Calculated properties

Compound; Space group; System; Functional; Remark; Result
VPd3Se4; P-43m; -; mBEEF; -; density of states within about 0.2 eV of the Fermi level 1.019 states/eV per atom
hcp Ag; P63/mmc, no. 194; +1.5% shear, axes [11-20] and [0001]; PBEsol; -; "density of states within about 0.2 eV of the Fermi level 0.281 states/eV per atom; mean Fermi velocity 13.28 10⁵ m/s; energy relative to the unstrained cell 0.126 meV/atom; shear stress 0.327 GPa"
SrPt3Cu2; P6/mmm, no. 191; -; LAK; doubtful; density of states within about 0.2 eV of the Fermi level 0.429 states/eV per atom
TiSi2-type TiGe2; -; biaxially strained by -1% in the (001) plane; optB86b-vdW; -; "density of states within about 0.2 eV of the Fermi level 0.373 states/eV per atom; energy relative to the unstrained cell 2.312 meV/atom; mean in-plane stress, positive in tension -2.256 GPa"